We ran LAK on r2SCAN geometries on a Ga atom (bonded to 6 O; 3.51 Å from the defect) at an O vacancy holding one H (charge +1; as H on metal; the missing O was bonded to 2 In and 2 Zn; nearest metals Zn at 1.8 Å, Zn at 1.8 Å, In at 2.6 Å, In at 2.7 Å and Ga at 2.8 Å) in a-InGaZnO4 model prepared by cooling at 270 K/ps (remark: such values missed their lab check; a learned potential made the glass; the sign means little, as η is near 1) and found that its quadrupole coupling C_Q of ⁷¹Ga is 8.8 MHz.